Simulation summary

NiFe3Zr2 [P6_3/mmc, No. 194]; DFT (r2SCAN); ρ_calc 7.77 g cm⁻³; ΔE vs. competing phases 61 meV atom⁻¹; cohesive energy of the solid 5.20 eV per atom; D(E_F) 0.61 per eV per atom
rutile CrO2 [P4_2/mnm, No. 136]; DFT (PBEsol); magnetic moment per atom 0.67 μ_B/atom; vs lab value: saturation moment per atom 0.677 μB
V2TiSrO8 [C2/c, No. 15], spin-restricted; DFT (r2SCAN); mean atomic volume 14.3 Å³ per atom
Mg11As4Se5 [I-4m2, No. 119], gap: HSE06, wavelength: 589, thickness: 500; r2SCAN with independent particles and HSE06's gap, at long wavelengths; zero-frequency IPA refractive index n(0) 2.38; static birefringence Δn (IPA) 0.021
Ti3O4 [Pm-3m, No. 221], (3 1 0) slab; r2SCAN+rVV10; work function 3.29 eV
RaNbO3 [Pm-3m]; r2SCAN+rVV10; magnetic moment per atom 0.00 μ_B/atom
PtZn2O4 [P1, No. 1]; DFT (r2SCAN); ΔH_f -1.22 eV per atom
Pt4Sr5Sb4Cl2 [R-3m, No. 166]; r2SCAN+rVV10; ρ_calc 7.26 g cm⁻³; ΔE vs. competing phases 42 meV atom⁻¹; cohesive energy of the solid 4.60 eV per atom; D(E_F) 0.42 per eV per atom
SiC [Pbam, No. 55]; r2SCAN, averaged at 300 K, over all directions; average effective mass of holes 0.92 m0; vs lab value: SiC (6H, P63mc): hole mass 1 m_e (single overall value)
ordered CoGe0.5Si1.5 [R-3m, No. 166]; DFT (r2SCAN); ΔH_f -0.28 eV per atom
mazorite (Ba3P2O8); DFT (r2SCAN); modulus of elasticity in shear 37 GPa; Young's modulus (Y) 97 GPa
Hf3InS6 [P-31m, No. 162]; DFT (r2SCAN); modulus of elasticity in shear 19 GPa; Young's modulus (Y) 47 GPa
YCaSi2 [Amm2, No. 38]; DFT (r2SCAN); modulus of elasticity in shear 55 GPa; Young's modulus (Y) 132 GPa
Al2Ga4O9 [C2/m, No. 12], carriers: electrons; hybrid DFT (HSE06); minimum vertical separation between the two lowest conduction bands near the CBM (HSE06, up to 5 eV) 0.82 eV
InAg3Sb2S6 [R3, No. 146], (11-20) slab; r2SCAN+rVV10; γ_surf 0.49 J/m2
CoCa3NaO6 [C2, No. 5]; DFT (r2SCAN) (remark: the magnetic order is undecided); magnetic moment per atom 0.18 μ_B/atom
TaMgLaSrO6 [Pc, No. 7]; DFT (r2SCAN); magnetic moment per atom 0.00 μ_B/atom
MnMgLa2O6 [P2_1/c, No. 14]; r2SCAN+U; mean atomic volume 11.7 Å³ per atom
FeLiRb2F6 [Fm-3m, No. 225]; r2SCAN+U; largest site-resolved magnetic moment 4.09 Bohr magnetons; saturation magnetisation μ_0M_s 0.00 T; FM stabilisation energy against the most favourable competing order -1 meV per magnetic atom
Zn9Ge8Ta2O30 [R3, No. 146]; DFT (r2SCAN); bulk modulus B 200 GPa
GeSi4As [R-3m, No. 166]; r2SCAN+D4; modulus of elasticity in shear 38 GPa; Young's modulus (Y) 92 GPa
Ti5Hg3Br10 [P3m1, No. 156]; rev-vdW-DF2; mean atomic volume 23.9 Å³ per atom
Al2SiO [R-3m, No. 166], (01-15) slab; DFT (r2SCAN); γ_surf 0.37 J/m2
KMo2O5 [P2/m]; DFT (r2SCAN); ρ_calc 5.49 g cm⁻³; ΔE vs. competing phases 45 meV atom⁻¹; cohesive energy of the solid 5.43 eV per atom; D(E_F) 0.22 per eV per atom